compound & system & method & result \\
\hline
w-aluminum nitride & Ni-for-Al substitution (NiAl), charge state 0, total spin 3/2, approximate point group C3v & HSE06 & integrated spin density summed over all Al sites 0.08 electrons; integrated spin density summed over all N sites 0.94 electrons; integrated spin density summed over all Ni sites 1.98 electrons \\
alpha-aluminum oxide & O–La complex ($\mathrm{O_{i}}$–$\mathrm{La_{Al}}$), spin-1 center in the +2 charge state, symmetry close to C1 & r2SCAN on HSE06 geometries & integrated spin density summed over all Al sites -0.01 electrons; integrated spin density summed over all La sites 0.03 electrons; integrated spin density summed over all O sites 1.99 electrons \\